{"compound": "Cu₆AsN", "space_group": "Fm-3m, no. 225", "method": "r2SCAN", "double refraction (ne − no)": 0.000}